First-principles data

r²SCAN gives Li₂CaZn₅Fe₂O₁₀ [P1, #1] an E_form of -1.9 eV/atom.

r2SCAN+rVV10 gives GdPdBi [F-43m, #216] an E_form of -1.0 eV/atom.

r²SCAN predicts that Mg₃Fe₂H₁₄ [Pm, #6] has an E_form of -0.1 eV/atom.

rev-vdW-DF2 gives Ge₂N₂ICl [Pc, #7] an E_form of -0.3 eV/atom.